Calculated properties

1. Mo3B2 [P4/mbm], dilute Zr solute: r2SCAN solution enthalpy ΔH_sol of zirconium -0.63 eV, heat of solution of zirconium at its solubility limit 0.46 eV, ΔV_rel(Zr) 4.7 Å^3
2. HfMg2Sc2 [P63/mmc, hexagonal]: r2SCAN ΔEf 0.01 eV/atom
3. TeS2 [R-3m, rhombohedral]: optB86b-vdW crystal density 4.26 g cm⁻³, ΔE vs. competing phases 32 meV per atom
4. WTi3(001) slab [P21/m, monoclinic]: r2SCAN electron work function 3.24 eV
5. Ta5ZrC5(010) slab [C2/m, monoclinic]: RPBE RPBE-calculated hydrogen adsorption energy ΔE_H* -0.32 eV
6. La2Cu5Ga3 [P4mm]: r2SCAN lowest optical phonon frequency ω_opt(Γ) -48 cm-1, maximum phonon frequency ω_max at the Gamma point (no NAC) 227 cm-1
7. tetragonal Fe2B(103) slab [I4/mcm, tetragonal]: r2SCAN electron work function 4.41 eV; vs observed: Fe2B (I4/mcm): work function = 3.3 eV
8. YEu2 [P63/mmc, hexagonal]: r²SCAN+rVV10 shear modulus 16 GPa, Young's modulus of elasticity 40 GPa